First-principles data

HSE06 gives Nb on Ti's site next to interstitial H in rutile TiO2 (P42/mnm) (remark: sensitive to the host's soft mode) a binding energy (positive if they attract) (Fermi level at the host's own trapped hole's level) of 0.00 eV, a binding energy (positive if they attract) (Fermi level at mid-gap) of 0.00 eV, a binding energy (positive if they attract) (Fermi level at the host's own trapped electron's level) of -0.01 eV and a binding energy (positive if they attract) (between neutral defects) of -0.01 eV.
r2SCAN predicts that a (010)-oriented TiRuO4 surface (Cmmm, no. 65) (O termination above TiRuO2) has an outer atoms move out from slab middle (O) of 0.03 Å.
r2SCAN with HSE06 band edges gives Li on Ge's site in Li4GeO4 (Cmcm) a unpaired electrons (charge -1) of 2, a unpaired electrons (charge -2) of 1 and a unpaired electrons (charge -3) of 0.00.
r2SCAN gives a (010)-oriented wurtzite-derived BeSiN2 surface (BeSiN2 termination above BeSiN2) a surface energy of 2.57 J/m².
r2SCAN+rVV10 with HSE06 band edges predicts that the Co_Zn defect in CdZnSe2 (R3m, no. 160) (in the growth that favours it most) has a formation energy with Fermi level in mid gap of 0.13 eV.
r2SCAN gives a (101)-oriented GdZnAsO surface (P4/nmm, no. 129) (Gd termination above ZnO, from the bulk band edges) an ionization potential of 3.12 eV.
r2SCAN gives the (001) surface of Sr2Pt4Al3Sn (P-4m2) (ending in half a plane of Sr over Al) a work function of 2.47 eV.
r2SCAN predicts that the (001) surface of Ba2MgO3 (C2/c) (ending in O over Ba) has a computed gap at face of 3.25 eV.
RPA+ on HSE06's orbitals predicts that vacancy-mediated Li self-diffusion in rhombohedral LiTaO3 (q=-1) (remark: not checked against measurements) has a migration barrier (one hop, over the shortest distance, 3.75 Å) of 1.36 eV.
HSE06 gives the In_N defect in Mg2InPN4 (Pmn2_1, no. 31) (site 4b at 0.21 0.82 0.1) (remark: further charges may be stable) a transition level above valence band (+1/0) of 2.36 eV, a transition level below conduction band (+1/0) of 0.86 eV, a transition level above valence band (0/-1) of 3.10 eV and a transition level below conduction band (0/-1) of 0.12 eV.
r2SCAN+rVV10 gives a (100)-oriented Ba6Hf5S16 surface (I4/mmm, no. 139) (Ba6Hf5S16 termination above Ba6Hf5S16) a computed gap at face of 0.12 eV.
r2SCAN on a learned potential's paths predicts that Rb migration by the vacancy mechanism in Rb2Bi2(SeO3)3F2 (Cm) (charge: 1, path: the easiest that leads in all three directions) has a migration barrier in all three directions of 2.93 eV.